Relaxed structures from a DFT study of these cases:
- RuO4 adsorbed on a full inhibitor layer of butyltrihydroxysilane (bound by Si(nBu)(OH)3 → SiC4H11O3* + ½ H2; 5.4 per nm²) on bare Cu(111)
- the reaction [C4H10O3Si]H* + RuO4 → [C4H10O3Si]ORuO2(OH)* at a full inhibitor layer of butyltrihydroxysilane (bound by Si(nBu)(OH)3 → SiC4H11O3* + ½ H2; 5.4 per nm²) on bare Cu(111)
- the reaction RuO4 → RuO3* + O* at a full inhibitor layer of butyltrihydroxysilane (bound by Si(nBu)(OH)3 → SiC4H11O3* + ½ H2; 5.4 per nm²) on bare Cu(111)
- RuO4 adsorbed on a full inhibitor layer of butyltrihydroxysilane (bound by Si(nBu)(OH)3 → SiC4H11O3* + ½ H2; 5.4 per nm²), less one molecule per cell, on bare Cu(111)
- the reaction RuO4 → RuO3* + O* at a full inhibitor layer of butyltrihydroxysilane (bound by Si(nBu)(OH)3 → SiC4H11O3* + ½ H2; 5.4 per nm²), less one molecule per cell, on bare Cu(111)
- the reaction RuO4 → RuO4* (between the inhibitors) at a full inhibitor layer of butyltrihydroxysilane (bound by Si(nBu)(OH)3 → SiC4H11O3* + ½ H2; 5.4 per nm²), less one molecule per cell, on bare Cu(111)

They can include metastable forms and reference structures, such as a clean host or a free molecule. Learned potentials proposed many of the starting structures, and made any amorphous part.

A slab (C28Cu108H77O25RuSi7, net moment 1.1 μB), relaxed in r2SCAN+rVV10 with the first 54 atoms held:
246
Lattice="13.0813 0 0 -6.5407 11.3288 0 0 0 27.5" pbc="T T F"
Cu 2.907 0 6
Cu 7.267 0 6
Cu 11.628 0 6
Cu 0.727 1.259 6
Cu 5.087 1.259 6
Cu 9.448 1.259 6
Cu -1.454 2.518 6
Cu 2.907 2.518 6
Cu 7.267 2.518 6
Cu 0.727 3.776 6
Cu 5.087 3.776 6
Cu 9.448 3.776 6
Cu -1.454 5.035 6
Cu 2.907 5.035 6
Cu 7.267 5.035 6
Cu -3.634 6.294 6
Cu 0.727 6.294 6
Cu 5.087 6.294 6
Cu -1.454 7.553 6
Cu 2.907 7.553 6
Cu 7.267 7.553 6
Cu -3.634 8.811 6
Cu 0.727 8.811 6
Cu 5.087 8.811 6
Cu -5.814 10.07 6
Cu -1.453 10.07 6
Cu 2.907 10.07 6
Cu 1.454 0 8.055
Cu 5.814 0 8.055
Cu 10.174 0 8.055
Cu -0.727 1.259 8.055
Cu 3.634 1.259 8.055
Cu 7.994 1.259 8.055
Cu 1.454 2.518 8.055
Cu 5.814 2.518 8.055
Cu 10.174 2.518 8.055
Cu -0.727 3.776 8.055
Cu 3.634 3.776 8.055
Cu 7.994 3.776 8.055
Cu -2.907 5.035 8.055
Cu 1.454 5.035 8.055
Cu 5.814 5.035 8.055
Cu -0.727 6.294 8.055
Cu 3.634 6.294 8.055
Cu 7.994 6.294 8.055
Cu -2.907 7.553 8.055
Cu 1.454 7.553 8.055
Cu 5.814 7.553 8.055
Cu -5.087 8.811 8.055
Cu -0.727 8.811 8.055
Cu 3.634 8.811 8.055
Cu -2.907 10.07 8.055
Cu 1.454 10.07 8.055
Cu 5.814 10.07 8.055
Cu 10.893 1.234 10.101
Cu 6.534 1.254 10.098
Cu -0.036 2.487 10.131
Cu 4.331 2.516 10.121
Cu 8.694 2.521 10.089
Cu 2.168 3.724 10.07
Cu 10.894 3.763 10.119
Cu -0.029 5.022 10.096
Cu 4.365 5.009 10.101
Cu 2.161 6.252 10.056
Cu 6.544 6.276 10.133
Cu 4.379 7.526 10.061
Cu 8.726 7.514 10.104
Cu -2.144 8.79 10.103
Cu 2.163 8.807 10.065
Cu 6.541 8.791 10.078
Cu 4.356 10.046 10.122
Cu -4.353 10.057 10.065
Cu -0.018 10.056 10.094
Cu -2.214 11.309 10.097
Cu 2.179 11.321 10.1
Cu 6.513 11.316 10.118
Cu 2.147 1.233 10.168
Cu 6.54 3.776 10.162
Cu 8.714 5.042 10.166
Cu -2.179 6.286 10.17
Cu 0.017 7.526 10.163
Cu 2.943 4.969 12.039
Cu 2.858 7.446 11.972
Cu -3.589 8.787 12.027
Cu -5.781 10.052 12.047
Cu 5.061 1.228 12.06
Cu 9.406 1.254 12.069
Cu 0.683 3.699 12.054
Cu 9.408 3.777 12.112
Cu 5.056 6.248 12.107
Cu 7.331 7.58 12.114
Cu 0.741 8.807 12.147
Cu 5.191 8.773 12.126
Cu -1.471 10.113 12.135
Cu 2.894 10.097 12.143
Cu 0.714 11.314 12.106
Cu 0.634 1.228 12.209
Cu 2.885 2.432 12.21
Cu 7.246 2.475 12.181
Cu 11.574 2.486 12.19
Cu 5.073 3.707 12.176
Cu -1.457 4.995 12.178
Cu 7.277 5.04 12.244
Cu 0.732 6.25 12.183
Cu -1.403 7.567 12.213
Cu -3.671 11.28 12.194
Cu 5.066 11.261 12.185
Cu -3.582 6.316 12.267
O 3.681 8.502 13.308
O 1.618 4.802 13.472
O 10.202 2.157 13.731
O 1.497 9.756 13.742
O 6.704 8.095 13.92
O -1.369 10.6 14.022
O 0.224 1.15 14.122
O 5.038 3.808 14.123
O -4.335 10.774 14.106
O 7.137 2.29 14.192
O -1.358 4.943 14.182
O 4.826 6.201 14.161
O -0.885 7.943 14.152
O 4.395 11.007 14.202
O 2.627 2.565 14.282
H 4.85 5.143 14.262
O 7.296 5.536 14.29
O -3.444 6.503 14.276
H 8.249 5.859 14.398
H 0.052 7.576 14.457
H -3.818 10.013 14.54
H 7.737 1.583 14.609
H -0.699 4.3 14.606
H 3.418 2.166 14.735
Si 6.26 6.768 14.738
H 5.156 10.596 14.725
H 1.799 11.054 14.666
H 4.963 0.618 14.795
H 0.181 2.464 14.81
Si 1.832 3.917 14.835
O 1.345 7.194 14.835
Ru 2.534 8.516 14.826
H 6.638 9.314 14.819
Si 10.22 0.999 14.893
H 9.456 3.553 14.919
H -3.27 8.008 14.889
Si -1.415 9.292 14.968
Si 0.982 0.07 15.053
Si 5.816 2.77 15.073
O 8.641 0.545 15.152
O 0.327 3.384 15.246
Si -2.568 5.482 15.187
O -3.02 8.923 15.217
O 4.804 1.484 15.288
O 6.495 10.149 15.373
O 9.579 4.209 15.624
H 3.486 5.296 16.005
C 2.565 4.781 16.292
O 3.19 9.039 16.285
H 0.244 10.347 16.383
H 2.639 1.071 16.524
C 10.879 1.484 16.547
H 11.898 1.87 16.467
H 7.211 4.066 16.541
H 1.853 5.584 16.522
H -0.926 6.703 16.474
C -0.47 9.53 16.548
C 6.237 7.053 16.565
H 8.196 7.962 16.601
C 1.612 0.72 16.671
C 6.364 3.396 16.723
C -1.842 6.168 16.748
H 5.639 7.955 16.75
H 0.149 8.638 16.705
H 1.029 1.611 16.926
H 10.277 2.342 16.87
H 5.699 6.228 17.042
H 8.187 6.268 17.067
H 7.48 1.592 17.221
H 5.576 4.004 17.179
H -2.513 6.918 17.181
C 7.637 7.213 17.171
H 3.484 3.1 17.328
H -0.908 4.3 17.337
H 4.842 10.833 17.298
C 2.786 3.92 17.54
C 10.795 0.377 17.604
H -4.357 10.192 17.636
H 9.763 0.018 17.682
C 6.783 2.29 17.703
H -1.793 10.759 17.746
H 1.846 3.439 17.83
C -1.498 5.102 17.796
C -1.256 9.806 17.831
C -4.964 11.078 17.853
H 5.905 1.692 17.982
H -2.024 9.037 17.982
H -5.985 10.713 18.002
H -2.417 4.628 18.158
H 4.206 5.281 18.408
H 0.197 6.15 18.592
C 7.636 7.632 18.64
H 8.341 3.408 18.652
C 3.311 4.729 18.72
H 7.061 8.558 18.74
H 12.313 1.187 18.894
H -4.418 7.88 18.932
H 0.439 10.61 18.864
H 3.116 0.722 18.995
C 11.272 0.85 18.972
C 7.438 2.862 18.954
H 2.572 5.493 18.988
C -0.716 5.675 18.973
C -0.323 9.842 19.036
C 2.074 0.408 19.135
H 0.217 8.889 19.086
H 1.507 1.332 19.301
H 10.693 1.732 19.272
H 6.06 6.31 19.348
H 6.766 3.606 19.396
H -1.3 6.477 19.442
H 7.691 5.668 19.547
H 8.436 1.038 19.566
H 0.229 3.813 19.551
C 7.091 6.579 19.591
H 4.373 3.098 19.674
H 5.186 10.205 19.742
C 3.635 3.864 19.93
C 7.786 1.806 19.992
C -0.356 4.617 20.007
C 4.612 11.091 20.029
H 3.573 10.775 20.149
H -4.031 9.91 20.217
H 2.743 3.35 20.295
H -1.593 11.037 20.327
H 6.887 1.31 20.362
H -1.255 4.163 20.432
C -1.035 10.098 20.355
C -4.586 10.84 20.358
H -5.629 10.577 20.547
H 7.1 6.937 20.623
H -1.748 9.301 20.577
H 8.305 2.24 20.849
H 4.041 4.457 20.752
H 0.231 5.033 20.827
H 11.516 0.097 21.002
H -0.329 10.154 21.186
H -4.195 11.327 21.254

A slab (C28Cu108H77O21Si7), relaxed in r2SCAN+rVV10 with the first 54 atoms held:
241
Lattice="13.0813 0 0 -6.5407 11.3288 0 0 0 30" pbc="T T F"
Cu 2.907 0 6
Cu 7.267 0 6
Cu 11.628 0 6
Cu 0.727 1.259 6
Cu 5.087 1.259 6
Cu 9.448 1.259 6
Cu -1.454 2.518 6
Cu 2.907 2.518 6
Cu 7.267 2.518 6
Cu 0.727 3.776 6
Cu 5.087 3.776 6
Cu 9.448 3.776 6
Cu -1.454 5.035 6
Cu 2.907 5.035 6
Cu 7.267 5.035 6
Cu -3.634 6.294 6
Cu 0.727 6.294 6
Cu 5.087 6.294 6
Cu -1.454 7.553 6
Cu 2.907 7.553 6
Cu 7.267 7.553 6
Cu -3.634 8.811 6
Cu 0.727 8.811 6
Cu 5.087 8.811 6
Cu -5.814 10.07 6
Cu -1.453 10.07 6
Cu 2.907 10.07 6
Cu 1.454 0 8.056
Cu 5.814 0 8.056
Cu 10.174 0 8.056
Cu -0.727 1.259 8.056
Cu 3.634 1.259 8.056
Cu 7.994 1.259 8.056
Cu 1.454 2.518 8.056
Cu 5.814 2.518 8.056
Cu 10.174 2.518 8.056
Cu -0.727 3.776 8.056
Cu 3.634 3.776 8.056
Cu 7.994 3.776 8.056
Cu -2.907 5.035 8.056
Cu 1.454 5.035 8.056
Cu 5.814 5.035 8.056
Cu -0.727 6.294 8.056
Cu 3.634 6.294 8.056
Cu 7.994 6.294 8.056
Cu -2.907 7.553 8.056
Cu 1.454 7.553 8.056
Cu 5.814 7.553 8.056
Cu -5.087 8.811 8.056
Cu -0.727 8.811 8.056
Cu 3.634 8.811 8.056
Cu -2.907 10.07 8.056
Cu 1.454 10.07 8.056
Cu 5.814 10.07 8.056
Cu 2.151 1.233 10.144
Cu 10.896 1.244 10.105
Cu 6.528 1.257 10.081
Cu -0.025 2.495 10.148
Cu 4.329 2.517 10.108
Cu 8.694 2.505 10.091
Cu 2.171 3.748 10.089
Cu 10.9 3.761 10.103
Cu -0.022 5.026 10.095
Cu 4.361 5.014 10.132
Cu 8.7 5.05 10.124
Cu 2.176 6.264 10.071
Cu 6.534 6.281 10.147
Cu 0 7.516 10.108
Cu 4.365 7.519 10.077
Cu 8.713 7.527 10.119
Cu -2.151 8.793 10.121
Cu 2.179 8.803 10.06
Cu 6.558 8.798 10.095
Cu -4.363 10.054 10.074
Cu -0.024 10.057 10.076
Cu 4.356 10.057 10.074
Cu -2.211 11.292 10.12
Cu 2.186 11.326 10.092
Cu 6.526 11.308 10.126
Cu 6.529 3.767 10.154
Cu -2.189 6.275 10.156
Cu 5.061 1.229 12.046
Cu 9.403 3.781 12.044
Cu -3.571 8.788 12.05
Cu 9.411 1.232 12.109
Cu 0.687 3.741 12.085
Cu 2.919 5.031 12.09
Cu 0.753 6.289 12.131
Cu 2.895 7.572 12.066
Cu 0.775 8.796 12.071
Cu 5.079 8.789 12.051
Cu -5.788 10.049 12.119
Cu 2.889 10.024 12.113
Cu 5.049 11.237 12.136
Cu 0.743 11.286 12.054
Cu 0.608 1.244 12.208
Cu 2.853 2.451 12.164
Cu 7.244 2.458 12.168
Cu 11.546 2.475 12.195
Cu 5.048 3.722 12.174
Cu -1.459 4.987 12.167
Cu 7.271 5.016 12.2
Cu -3.612 6.313 12.225
Cu 5.035 6.318 12.156
Cu -1.383 7.551 12.185
Cu 7.279 7.588 12.158
Cu -1.403 10.086 12.215
Cu -3.631 11.295 12.172
O 1.639 4.892 13.612
O -4.513 10.528 13.816
O 10.158 1.852 13.882
O 4.921 3.742 14.132
O -1.359 4.74 14.091
O 7.042 7.832 14.078
O 7.121 2.248 14.211
O 2.513 2.467 14.237
O 4.94 6.213 14.236
O -0.931 10.401 14.152
O 0.137 0.996 14.318
H 4.826 5.183 14.284
O 7.248 5.152 14.283
O -3.394 6.459 14.311
O 4.244 10.605 14.276
O -0.795 7.715 14.38
H 7.607 1.456 14.57
H 3.333 2.053 14.608
H -3.289 7.394 14.633
H 0.086 7.368 14.557
H -3.504 9.532 14.63
H 1.565 10.775 14.594
H 5.091 0.449 14.736
H 0.171 1.908 14.744
H 9.637 3.229 14.731
H 8.067 4.757 14.69
H 5.097 10.283 14.724
H -0.41 3.911 14.813
Si 6.472 6.52 14.803
H 6.713 9.047 14.838
Si 10.066 0.609 14.922
Si 1.82 3.852 14.851
Si 5.727 2.674 15.013
Si -5.502 11.102 14.979
O 8.452 0.185 15.115
O 4.762 1.336 15.085
Si -2.526 5.261 15.06
O -2.925 8.89 15.132
Si -1.296 9.154 15.094
O 9.413 4.069 15.214
O 0.316 3.359 15.299
O 6.472 9.928 15.313
H 3.708 4.857 16.013
H 2.878 0.737 16.268
C 2.722 4.512 16.327
H 1.767 6.456 16.369
C 1.961 0.201 16.527
C 10.6 1.1 16.621
H 11.615 1.508 16.594
H -0.855 6.029 16.639
C 6.464 6.755 16.64
C 6.179 3.183 16.742
H 7.052 3.843 16.681
C -1.918 5.789 16.741
H 8.416 7.678 16.745
H 5.885 7.672 16.807
C -0.594 9.235 16.818
H 0.225 9.965 16.84
H 9.956 1.953 16.882
H -4.241 10.562 16.921
H 2.894 3.674 17.017
H -2.41 6.728 17.022
H -0.134 8.263 17.039
C 2.014 5.648 17.072
H 5.913 5.947 17.129
H 8.409 5.955 17.086
H 7.234 1.339 17.219
H 0.801 1.896 17.229
H 5.372 3.779 17.182
C 7.857 6.886 17.259
H 1.062 5.291 17.482
H 4.658 10.551 17.522
C 1.208 0.958 17.624
H -1.548 3.844 17.619
C 10.475 0.027 17.707
C 6.496 2.011 17.677
H 2.941 10.89 17.66
H 5.593 1.408 17.825
H 3.836 6.527 17.768
H -2.516 8.959 17.792
H -1.923 10.602 17.846
H 9.927 4.463 17.929
C -2.1 4.761 17.862
C -1.605 9.556 17.927
H 0.347 0.368 17.961
C 2.876 6.219 18.194
H 2.053 8.226 18.224
H 3.007 1.781 18.457
H -5.305 9.336 18.595
C 2.104 1.272 18.819
C 7.845 7.175 18.759
H 6.194 8.591 18.806
H 7.983 2.987 18.88
H 3.102 5.418 18.908
C 2.24 7.398 18.914
C 7.023 2.477 19.031
C 10.691 0.604 19.102
H 11.665 1.103 19.132
H 8.874 7.132 19.133
C 7.242 8.53 19.107
C -1.644 5.279 19.222
H -0.57 5.496 19.182
H 2.447 0.332 19.265
H 9.95 1.393 19.273
H 7.297 6.378 19.276
C -1.047 9.292 19.32
H 1.061 3.07 19.437
H 6.34 3.231 19.441
H -2.136 6.239 19.42
H 1.282 7.122 19.362
H -0.768 8.235 19.387
H -0.119 9.859 19.454
H 7.816 0.545 19.606
H 2.883 7.775 19.711
C 1.416 2.13 19.871
C 7.186 1.335 20.022
H 4.848 10.133 20.087
H -1.439 3.349 20.189
H 7.289 8.725 20.18
H 3.104 10.373 20.185
C 4.068 10.889 20.205
H 6.217 0.889 20.262
H 0.549 1.615 20.293
H -2.966 9.073 20.304
H 10.07 4.11 20.427
C -1.938 4.307 20.355
C -2.034 9.633 20.427
H -2.289 10.696 20.413
H 2.089 2.375 20.696
H 7.644 1.666 20.957
H 10.724 0.009 21.194
H -1.604 4.697 21.318
H -1.631 9.399 21.414

A slab (C28Cu108H77O25RuSi7), relaxed in r2SCAN+rVV10 with the first 54 atoms held:
246
Lattice="13.0813 0 0 -6.5407 11.3288 0 0 0 27.5" pbc="T T F"
Cu 2.907 0 6
Cu 7.267 0 6
Cu 11.628 0 6
Cu 0.727 1.259 6
Cu 5.087 1.259 6
Cu 9.448 1.259 6
Cu -1.454 2.518 6
Cu 2.907 2.518 6
Cu 7.267 2.518 6
Cu 0.727 3.776 6
Cu 5.087 3.776 6
Cu 9.448 3.776 6
Cu -1.454 5.035 6
Cu 2.907 5.035 6
Cu 7.267 5.035 6
Cu -3.634 6.294 6
Cu 0.727 6.294 6
Cu 5.087 6.294 6
Cu -1.454 7.553 6
Cu 2.907 7.553 6
Cu 7.267 7.553 6
Cu -3.634 8.811 6
Cu 0.727 8.811 6
Cu 5.087 8.811 6
Cu -5.814 10.07 6
Cu -1.453 10.07 6
Cu 2.907 10.07 6
Cu 1.454 0 8.055
Cu 5.814 0 8.055
Cu 10.174 0 8.055
Cu -0.727 1.259 8.055
Cu 3.634 1.259 8.055
Cu 7.994 1.259 8.055
Cu 1.454 2.518 8.055
Cu 5.814 2.518 8.055
Cu 10.174 2.518 8.055
Cu -0.727 3.776 8.055
Cu 3.634 3.776 8.055
Cu 7.994 3.776 8.055
Cu -2.907 5.035 8.055
Cu 1.454 5.035 8.055
Cu 5.814 5.035 8.055
Cu -0.727 6.294 8.055
Cu 3.634 6.294 8.055
Cu 7.994 6.294 8.055
Cu -2.907 7.553 8.055
Cu 1.454 7.553 8.055
Cu 5.814 7.553 8.055
Cu -5.087 8.811 8.055
Cu -0.727 8.811 8.055
Cu 3.634 8.811 8.055
Cu -2.907 10.07 8.055
Cu 1.454 10.07 8.055
Cu 5.814 10.07 8.055
Cu 10.896 1.234 10.099
Cu 6.529 1.267 10.085
Cu -0.033 2.488 10.139
Cu 4.326 2.526 10.113
Cu 8.692 2.52 10.086
Cu 2.167 3.735 10.074
Cu 10.894 3.761 10.117
Cu -0.028 5.016 10.088
Cu 4.365 5.015 10.109
Cu 2.167 6.264 10.066
Cu 6.543 6.281 10.137
Cu 0.008 7.519 10.14
Cu 4.373 7.526 10.078
Cu 8.721 7.515 10.108
Cu -2.148 8.791 10.105
Cu 2.17 8.803 10.073
Cu 6.535 8.791 10.091
Cu 4.358 10.047 10.126
Cu -4.359 10.058 10.067
Cu -0.027 10.062 10.083
Cu -2.215 11.309 10.098
Cu 2.183 11.316 10.097
Cu 6.521 11.319 10.116
Cu 2.15 1.237 10.168
Cu 6.539 3.784 10.155
Cu 8.714 5.042 10.163
Cu -2.183 6.281 10.164
Cu 5.041 1.246 12.044
Cu 2.875 7.449 12.023
Cu -3.595 8.785 12.028
Cu 7.206 0.049 12.079
Cu 9.413 1.259 12.057
Cu 0.691 3.714 12.063
Cu 9.416 3.773 12.111
Cu 2.944 4.979 12.052
Cu 5.068 6.254 12.125
Cu 7.319 7.59 12.13
Cu 0.714 8.772 12.115
Cu -5.789 10.049 12.055
Cu -1.493 10.115 12.15
Cu 0.643 1.237 12.216
Cu 2.882 2.445 12.205
Cu 7.246 2.501 12.17
Cu 11.577 2.483 12.195
Cu 5.075 3.716 12.173
Cu -1.452 4.989 12.17
Cu 7.291 5.041 12.234
Cu 0.731 6.256 12.152
Cu -1.41 7.558 12.206
Cu 5.153 8.759 12.151
Cu 2.941 10.081 12.176
Cu -3.675 11.286 12.194
Cu 5.085 11.264 12.172
Cu -3.578 6.314 12.265
O 1.361 10.125 13.284
O 3.655 8.547 13.384
O 1.621 4.847 13.498
O 10.171 2.136 13.736
O 6.81 8.049 13.977
O -1.464 10.579 14.044
O 0.267 1.15 14.132
O 5.091 3.773 14.12
O -4.338 10.735 14.095
O 7.138 2.188 14.174
O -1.316 4.921 14.168
O 4.927 6.163 14.163
O -0.869 7.955 14.164
O 4.457 11.028 14.166
O 2.653 2.594 14.267
H 4.932 5.1 14.262
O 7.369 5.464 14.277
O -3.395 6.472 14.276
H 8.322 5.779 14.386
H 0.05 7.656 14.461
H -3.832 9.97 14.528
H 1.827 10.99 14.541
H 7.734 1.478 14.588
H -0.658 4.275 14.592
H 3.434 2.175 14.726
H 5.198 10.591 14.7
H 4.916 0.585 14.793
H 0.223 2.446 14.817
Si 1.85 3.93 14.838
Si 6.364 6.706 14.763
H 6.673 9.279 14.837
Si 10.21 0.959 14.884
H 9.551 3.505 14.918
O 1.441 7.34 14.93
H -3.273 7.948 14.895
Si -1.455 9.285 14.996
Si 0.998 0.047 15.055
O 8.662 0.422 15.135
Si 5.84 2.708 15.066
Ru 2.893 8.261 15.116
Si -2.516 5.453 15.186
O -3.043 8.864 15.242
O 4.785 1.461 15.287
O 0.355 3.374 15.252
O 6.504 10.132 15.362
O 9.638 4.175 15.617
H 3.51 5.295 16.014
C 2.592 4.773 16.303
H 11.857 1.89 16.45
O 3.754 8.801 16.428
H 0.227 10.347 16.37
H 2.648 1.062 16.525
C 10.856 1.457 16.54
H 7.27 3.989 16.507
H -0.849 6.654 16.461
H 1.88 5.569 16.557
C 6.364 6.948 16.598
C -0.481 9.529 16.556
C 1.631 0.686 16.674
C 6.419 3.328 16.706
C -1.774 6.139 16.742
H 8.417 7.617 16.662
H 0.146 8.64 16.692
H 5.858 7.902 16.787
H 1.029 1.561 16.946
H 10.223 2.283 16.883
H 5.732 6.181 17.057
H 7.547 1.532 17.207
H 5.644 3.946 17.171
H 8.193 5.959 17.203
H -2.429 6.904 17.171
C 7.755 6.965 17.242
H 3.518 3.073 17.298
H -0.869 4.262 17.348
H 4.912 10.818 17.25
C 2.826 3.892 17.533
C 10.839 0.333 17.581
H -4.301 10.149 17.595
C 6.844 2.226 17.687
H 3.281 11.263 17.674
H 1.888 3.41 17.829
C -1.447 5.077 17.799
H -1.777 10.75 17.793
C -4.918 11.022 17.837
C -1.24 9.795 17.858
H 5.971 1.622 17.967
H -2.006 9.026 18.018
H -5.933 10.64 17.987
H -2.375 4.62 18.164
H 4.275 5.218 18.406
H 8.385 3.369 18.639
H 0.258 6.114 18.587
C 3.374 4.679 18.719
C 7.753 7.468 18.685
H 7.413 8.507 18.689
C 11.327 0.799 18.947
H 12.36 1.154 18.856
C 7.492 2.806 18.938
H 0.479 10.584 18.862
H 3.155 0.67 18.985
H 2.649 5.45 19.003
C -0.66 5.65 18.972
C -0.282 9.818 19.044
C 2.122 0.33 19.129
H -4.294 7.484 19.051
H 0.253 8.862 19.077
H 1.538 1.237 19.327
H 10.739 1.666 19.268
H 6.806 3.536 19.38
H -1.236 6.461 19.435
H 5.836 6.697 19.356
H 8.511 0.994 19.553
H 4.415 3.017 19.643
H 0.276 3.788 19.565
H 7.195 5.607 19.649
C 6.891 6.655 19.639
H 5.279 10.147 19.677
C 3.694 3.794 19.915
C 7.855 1.757 19.978
C -0.308 4.597 20.013
C 4.704 11.023 19.991
H 3.671 10.695 20.131
H -3.932 9.812 20.151
H 2.797 3.293 20.286
C -4.501 10.726 20.328
H 6.962 1.253 20.352
H -1.211 4.15 20.438
C -0.962 10.065 20.381
H -1.529 11 20.373
H -5.536 10.437 20.525
H -1.662 9.261 20.621
H 4.121 4.371 20.738
H 6.969 7.038 20.658
H 8.372 2.199 20.832
H 0.277 5.017 20.834
H 11.628 0.02 20.96
H -0.234 10.124 21.193
H -4.106 11.194 21.232
